Compound & Symmetry & Case & Theory & Remark & Result \\
\hline
Fe$_{13}$Ga$_3$ & Pm-3m, No. 221 & (100) facet & r²SCAN & on the Fe side of (100), next to Fe & barrier to splitting gaseous NH3 in r2SCAN 0.20 eV; barrier to splitting adsorbed NH3 in r2SCAN 0.95 eV; transition-state energy for splitting NH3 in r2SCAN 0.196 eV; energy of NH3's fragments side by side in r2SCAN -1.22 eV \\
AgAl3As2Se2 & C2 & - & HSE06 & - & volume 23.7 Å³ per atom \\
V$_6$Si$_5$ & Ibam, No. 72 & (010) facet & PBEsol & - & surface energy 2.34 J/m² \\
In$_8$TcAs$_7$S$_{32}$ & I-4, No. 82 & - & r²SCAN & the magnetic order is undecided & net moment 0.04 μB per atom \\
Y3BiTe2 & C2/m & - & r²SCAN & - & energy of formation -1.41 eV per atom \\
L12 FePd$_3$ & - & (111) facet & RPBE & - & adsorption energy of O by RPBE 0.819 eV \\
Ag2ZnSiTe4 & I-4 & - & r2SCAN+rVV10 & - & net moment 0.00 μB per atom \\
KSbS$_2$ & C2/c, No. 15 & - & the study of doping limits (r2SCAN+rVV10, against HSE06's band edges) & - & n-type doping limit below the conduction-band bottom 0.42 eV \\
Ga$_8$Nb$_7$SbO$_{32}$ & Cm, No. 8 & - & r2SCANh & - & volume 12.3 Å³ per atom \\
HfAl7 & Fm-3m & - & r²SCAN & - & density 4.60 g/cm³; energy above competing phases 72 meV/atom; cohesive energy 4.10 eV/atom; states at Fermi level 0.50 per eV per atom \\
3R-silver indium oxide & - & - & r2SCAN+rVV10 & - & energy of formation -1.27 eV per atom \\
Y$_{15}$GaGe$_{16}$O$_{56}$ & Cm, No. 8 & - & r²SCAN & - & density 5.93 g/cm³; energy above competing phases 4 meV/atom; cohesive energy 6.04 eV/atom \\